Computed values

crystal  symmetry  system  method  remark  result
ferroelectric orthorhombic hafnia  -  oxygen vacancy neighboring hafnium-site silicon, charge -1, spin 1/2, on the O site with 3 Hf at a mean 2.10 Å, about C1 symmetry, nucleus: Hf with 7 O at 2.07 to 2.26 Å, 3.15 Å from the atom with the most spin  PBEsol on HSE06 geometries  the electron may be partly the host's own  net spin within the atom's Voronoi cell 0.059 electrons
4H-SiC  P63mc  Al on Si's site next to Ge on Si's site, 4H polytype, charge 0, spin 1/2, on the hexagonal site of Si and the hexagonal site of Si, about C1 symmetry, nucleus: Si with 4 C at 1.88 to 1.89 Å, 7.88 Å from the atom with the most spin  PBEsol on HSE06 geometries  probably depends on the cell's size  net spin within the atom's Voronoi cell 0.006 electrons
diamond cubic Si  Fd-3m  N on Si's site next to Se on Si's site, charge 0, spin 1/2, about C3v symmetry, nucleus: Si with 4 Si at 2.35 to 2.37 Å, 3.75 Å from the atom with the most spin, mean of 6 alike  HSE06 hybrid DFT  the cell is far too small for this state; sensitive to the k-mesh  net spin within the atom's Voronoi cell 0.011 electrons; l = 0 projected spin population in the atom's PAW sphere 0.001 electrons; atomic p spin population ρ_p (PAW sphere) 0.001 electrons; d contribution to the site's PAW-sphere spin magnetisation 0.001 electrons
HfZrO4  Pc  F on O's site next to W on Hf's site, polar orthorhombic phase, Hf and Zr in alternate (001) planes, charge -1, spin 1, on the O site with 2 Hf and 1 Zr at a mean 2.11 Å, about C1 symmetry, nucleus: Zr with 7 O at 2.07 to 2.34 Å and 1 W at 2.81 Å, 2.81 Å from the atom with the most spin  HSE06 hybrid DFT  -  net spin within the atom's Voronoi cell -0.094 electrons; l = 0 projected spin population in the atom's PAW sphere -0.011 electrons; atomic p spin population ρ_p (PAW sphere) -0.001 electrons; d contribution to the site's PAW-sphere spin magnetisation -0.069 electrons
gallium(III) arsenide  -  gallium vacancy neighboring arsenic-site sulfur, charge -1, spin 1/2, about Cs symmetry, nucleus: Ga with 4 As at 2.43 to 2.48 Å, 2.43 Å from the atom with the most spin, mean of 2 alike  PBEsol on HSE06 geometries  -  net spin within the atom's Voronoi cell 0.010 electrons